Calculations on a freestanding HfO$_{2}$ membrane with (110) faces and 6 cation layers, derived from the tetragonal P42/nmc polymorph (indexed on a 3.6 × 3.6 × 5.2 Å cell, at +1.5% biaxial strain, bare, held to its symmetry) with one-shot HSE06 on r2SCAN+rVV10 orbitals and geometries (remark: not checked against measurements; keeps its phase only while its symmetry is held; the k-mesh can miss a band edge) yield an electron affinity measured from the bulk E$_{C}$ to the mean of the two surface vacuum levels of 2.52 eV.
With r2SCAN+rVV10, we obtain for a freestanding ZrO$_{2}$ membrane with (112) faces and 16 cation layers, derived from the tetragonal P42/nmc polymorph (indexed on a 3.6 × 3.6 × 5.2 Å cell, bare) (remark: not checked against measurements; the k-mesh can miss a band edge) an electron affinity measured from the bulk E$_{C}$ to the mean of the two surface vacuum levels of 2.47 eV.
With r2SCAN+rVV10, we obtain for a free-standing (110) film of 6 cation layers cut from tetragonal (P42/nmc) Hf0.5Zr0.5O2 (indexed on a 3.6 × 3.6 × 5.2 Å cell, Hf and Zr in alternate planes, 2×1 cell, bare, held to its symmetry) (remark: not checked against measurements; keeps its phase only while its symmetry is held; the k-mesh can miss a band edge) an electron affinity measured from the bulk E$_{C}$ to the mean of the two surface vacuum levels of 3.36 eV.
Calculations on a free-standing (110) film of 7 cation layers cut from zinc blende (F-43m) GaN (indexed on a 4.5 × 4.5 × 4.5 Å cell, bare) with HSE06 on r2SCAN+rVV10 geometries (remark: not checked against measurements; the k-mesh can miss a band edge) yield an electron affinity measured from the bulk E$_{C}$ to the mean of the two surface vacuum levels of 3.58 eV.
With one-shot HSE06 on r2SCAN+rVV10 orbitals and geometries, we obtain for the 10-cation-layer free-standing (001) slab of α-PbO$_{2}$-structured TiO$_{2}$ (Pbcn) (indexed on a 4.5 × 5.5 × 4.9 Å cell, bare) (remark: not checked against measurements; one-shot gaps come out too wide in this compound; the k-mesh can miss a band edge) an electron affinity measured from the bulk E$_{C}$ to the mean of the two surface vacuum levels of 3.52 eV.